Simulation summary

| compound | symmetry | method | formation energy from the elements [eV per atom] |
|---|---|---|---|
| B11C12N9 | P-6m2, hexagonal | DFT (r2SCAN) | -0.74 |
| La3N4H3 | R3m, rhombohedral | DFT (r2SCAN) | -1.03 |